Computed values

Bi2VSbO8 (I-4), at 10 GPa by DD-r2SCANH → calculated band gap 3.58 eV
tetragonal perovskite cesium strontium chloride by hybrid DFT (HSE06) → calculated band gap 6.67 eV
vanadium(IV) sulfide (#160) by HSE06+D3(BJ) (remark: doubtful) → calculated band gap 0.41 eV
TaNbCuNi (P4mm) by hybrid DFT (HSE06) → calculated band gap 0.00 eV
yuanjiangite (AuSn), -1% strain applied along the [0001] axis by DFT (r2SCAN) → calculated band gap 0.00 eV; vs experimental value: unstrained AuSn (B8_1, P63/mmc): band gap 0 eV (a metal, no gap)
In3AsSeS (#5) by hybrid DFT (HSE06) → calculated band gap 0.00 eV
ZnZr2N (R3m) by optB86b-vdW → calculated band gap 0.00 eV
HfRhNiCu (#47), biaxial ε∥ = -0.8%, (001) plane by hybrid DFT (HSE06) → calculated band gap 0.00 eV